{"formula": "PbSnS2", "sg": "P3m1", "case": "Au substituting for Pb, 1 in 9", "xc": "rVV10", "DOS within ~0.4 eV of E_F [states/eV per atom]": 0.202}
{"formula": "Co2RhNb", "sg": "P4/mmm", "xc": "DFT-LDA", "DOS within ~0.4 eV of E_F [states/eV per atom]": 0.986}
{"formula": "ordered Sn0.1875Ge0.4375Si0.375", "sg": "Cm", "xc": "TM", "DOS within ~0.4 eV of E_F [states/eV per atom]": 0.071}
{"formula": "K2TcF6", "sg": "P-3", "xc": "DFT (PBEsol)", "remark": "doubtful: the average over energy may be far from the value at the Fermi level itself, and can even change the other way", "DOS within ~0.4 eV of E_F [states/eV per atom]": 0.920}
{"formula": "Ba2InTe4", "sg": "P21/m", "xc": "HISS", "DOS within ~0.4 eV of E_F [states/eV per atom]": 0.059}
{"formula": "BaSrIr2Rh4In8", "sg": "P2/m", "xc": "HSE06 hybrid DFT", "DOS within ~0.4 eV of E_F [states/eV per atom]": 0.401, "formation energy referenced to the R-3m phases of BaIrRh2In4 and SrIrRh2In4 [meV atom⁻¹]": 0.788}
{"formula": "BaCaAu10", "sg": "Pmmm", "xc": "mBEEF", "DOS within ~0.4 eV of E_F [states/eV per atom]": 0.343}
{"formula": "Hf3Si2", "sg": "P4/mbm", "case": "Nb_Hf (6-fold site), 4.17% Nb doping", "xc": "r²SCAN+SOC", "DOS within ~0.4 eV of E_F [states/eV per atom]": 0.608}